First-principles data

monoclinic Cs2Hf3Se6 (C2/m) by r²SCAN+rVV10 → total magnetic moment per atom 0.00 μB/atom
orthorhombic MoMn2B4 (Immm) by DFT (r2SCAN) → total magnetic moment per atom 0.61 μB/atom